{"compound": "m-hafnia", "system": "aluminum at the hafnium position adjacent to interstitial fluorine, charge -1, spin 1/2, about C1 symmetry, nucleus: O with 1 O at 2.07 Å, 3 Hf at 2.19 to 2.24 Å and 1 F at 2.36 Å, part of the defect and with the most spin", "method": "r2SCAN on HSE06 geometries", "remark": "this charge is never the stable one", "nuclear quadrupole coupling constant of ¹⁷O [MHz]": -8.62, "spin density integrated over the atom's Voronoi cell [electrons]": 0.586}
{"compound": "the gas-phase dissociation Hdmpd → (CH3)2CCHC(CH2)2 + H", "system": "parent molecule: 2,4-dimethyl-1,3-pentadiene", "method": "CCSD(T)//ωB97X-D3(BJ)", "remark": "not checked against measurements", "BDE at 0 K [eV]": 3.78}
{"compound": "InGaZnO4 in the amorphous phase", "system": "O atom (bonded to 1 In and 2 Ga; 3.25 Å from the defect) at an O vacancy holding one H (charge -1; as H on metal; the missing O was bonded to 2 In and 1 Zn; nearest metals In at 1.9 Å, Zn at 2.2 Å, In at 2.2 Å, Ga at 3.3 Å and Ga at 3.6 Å)", "method": "r2SCAN", "remark": "not checked against measurements; a learned potential made the glass; it may ionize in a larger cell; metals trap two of the electrons, and in HSE06 such forms are almost never as stable as charge +1; includes a lasting rearrangement of the glass; without the cell's charged background, about 0.2 eV higher per unit of positive charge; with the core hole its sign may differ", "initial-state O 1s core-level binding energy shift relative to the O average in the defect-free film [eV]": 0.06, "change in the atom's initial-state O 1s binding energy on introducing the defect [eV]": -0.07}
{"compound": "clean Ru(0001)", "system": "reaction HexSH → C6H13S* + H* (HexSH = hexanethiol), lateral cell area: 1.01 nm²", "method": "RPBE//r2SCAN+rVV10", "remark": "not checked against measurements", "energy of the adsorbed products relative to the separated reactants [eV]": -1.66}